Calculated properties

crystal  symmetry  case  method  remark  energy of formation [eV per atom]
PbMgSe₂  R-3m, rhombohedral  P-1-type order, 50% pairs of dissimilar atoms  DFT (PBEsol)  -  -0.86
InGa2Al3N6  P3m1  -  HSE06 hybrid DFT  -  -0.91
Pb₂SSe  R3m, rhombohedral  -  rVV10  -  -0.57
TiWB₂  Amm2, orthorhombic  -  r2SCAN meta-GGA  -  -0.82
Fe₂NiSn  P4/mmm, tetragonal  -  r2SCAN meta-GGA  -  0.02
HfWV₂C₄  C2/m, monoclinic  -  RPA@r2SCAN  -  -0.45
CaMnF₆  P312, trigonal  -  vdW-DF-cx  doubtful: it includes the strain energy of another functional's geometry  -3.12
LaFe2C2  I4/mmm  -  DFT (PBEsol)  -  -0.33
BiTaTe₄  C2/m, monoclinic  -  DFT-LDA  -  -0.13
GaBSb₂  R3m, rhombohedral  -  DFT (PBEsol)  -  0.29
CuBaOH  P4/nmm, tetragonal  -  r2SCAN meta-GGA  -  -1.24
SnHg₂Zn₃Te₆  C2, monoclinic  -  HSE06 hybrid DFT  doubtful: it includes the strain energy of another functional's geometry  -0.21